Computed values

[HSE06@PBE] matlockite-type BaFI (space group P4/nmm), (100) surface, 13.8 Å film: calculated E_gap = 4.58 eV
[PBE] LiSr2CoN2 (space group #136), magnesium-for-lithium substitution (MgLi), 1 in 4: a-axis lattice constant = 5.404 Å, cell length c = 7.413 Å, avg. dopant–NN distance (2 neighbors) = 2.034 Å, volumetric strain based on volume per atom = 1.292 %
[LDA] ordered TiGe0.5Si1.5 (space group #21), gallium-for-silicon substitution (GaSi) (site 1 of 3), 16.7% Ga: electronic DOS in a window of about ±0.4 eV centered on the Fermi energy = 0.461 states/eV per atom
[r2SCAN] α-quartz germanium oxide, (0001) surface, 9.5 Å film: VBM depth below vacuum = 8.63 eV